At the r2SCAN+rVV10 level, Na4La3CeS8 (R-3m) shows a theoretical band gap of 0.84 eV.
At the HSE06 level, Cu₂V₃(P₅TeO₂₀)(PO₄) (#1) shows a theoretical band gap of 1.46 eV.
At the r2SCAN+rVV10 level, GdPuH₂I₄ (#187) shows a theoretical band gap of 0.67 eV.
At the HSE06 level, PaMnAsO (#129) shows a theoretical band gap of 0.00 eV.
According to r2SCAN+rVV10, TlIn₂Br₃ (#11) has a theoretical band gap of 1.80 eV.
At the HSE06 level, Sr₃FeMoO₇ (#107) shows a theoretical band gap of 1.34 eV.
At the HSE06 level, Li2Cu2NpTe4 (C2/m) shows a theoretical band gap of 0.00 eV.
According to r²SCAN, Ni2Pt6Ga (C2/m) has a theoretical band gap of 0.00 eV.
At the r²SCAN level, Ca5Co2N6 (C2/c) shows a theoretical band gap of 0.44 eV.
At the HSE06 level, CdSb2Se4 (C2/m) shows a theoretical band gap of 1.00 eV.
At the r2SCAN+rVV10 level, KAgAl₂Br₈ (#147) shows a theoretical band gap of 3.65 eV.
At the r²SCAN level, Ca₃AuSn₂ (#123) shows a theoretical band gap of 0.00 eV.